trigonal Ca$_2$LaSb$_2$ [P$\bar{3}$m1, trigonal]; r²SCAN+rVV10; absolute value of the nuclear quadrupole coupling constant of calcium 0.281 MHz; frequency of the uppermost Ca NQR line 0.060 MHz; V$_{zz}$ at the Sb nucleus 2.89 ×10²¹ V/m²; η$_Q$(Sb) 0.00; absolute value of the nuclear quadrupole coupling constant of antimony 38.0 MHz; frequency of the uppermost Sb NQR line 11.4 MHz